First-principles data

We ran r²SCAN on BaTi$_{2}$O$_{5}$ (barium dititanate) (C2/m, no. 12) and found that its formation energy is -3.43 eV/atom.
We ran HSE on ScAuIn$_{5}$ (P4/mmm, no. 123) (remark: doubtful: it includes the strain energy of another functional's geometry) and found that its formation energy is -0.25 eV/atom.
When TiTa$_{7}$ (P4/mmm, no. 123) is calculated with MACE-MPA-0 (machine-learned potential), the formation energy is 0.03 eV/atom.
We ran GGA-PBEsol on GdMgAsO (P4/nmm, no. 129) and found that its formation energy is -2.00 eV/atom.
We ran PET-OMAD-S (machine-learned potential) on V3Ag (Pm-3m) and found that its formation energy is 0.36 eV/atom.
When Mg$_{2}$RhAl$_{3}$ (R$\bar{3}$m, no. 166) is calculated with PET-MAD-S 1.6 (machine-learned potential), the formation energy is -0.46 eV/atom.
When ZnAl$_{2}$B$_{6}$ (P6/mmm, no. 191) (ordered P6/mmm structure with 42% unlike-atom pairs) is calculated with r²SCAN, the formation energy is 0.04 eV/atom.
We ran PET-OMAD-S (machine-learned potential) on BaScAgTe$_{3}$ (Cmcm, no. 63) and found that its formation energy is -1.14 eV/atom.
We ran MACE-MPA-0 (machine-learned potential) on Cd$_{3}$SnSe$_{3}$Te (Amm2, no. 38) and found that its formation energy is -0.42 eV/atom.
When Ca$_{2}$HfO$_{4}$ (I4/mmm, no. 139) is calculated with HSE, the formation energy is -3.19 eV/atom.
We ran SCAN+rVV10 on Co$_{4}$Ni$_{3}$Pt (P2/m, no. 10) (remark: doubtful: it includes the strain energy of another functional's geometry) and found that its formation energy is -0.05 eV/atom.
When Ca$_{8}$Pd$_{5}$AuZn$_{2}$ (Fmm2, no. 42) (ordered Fmm2 structure with 33% unlike-atom pairs) is calculated with mBEEF (remark: doubtful: it includes the strain energy of another functional's geometry), the formation energy is -0.66 eV/atom.